First-principles data

| compound | symmetry | method | local spin moment on Cu [Bohr magnetons] |
|---|---|---|---|
| Rb2CuCl4 | Cmce | HSEsol | 0.64 |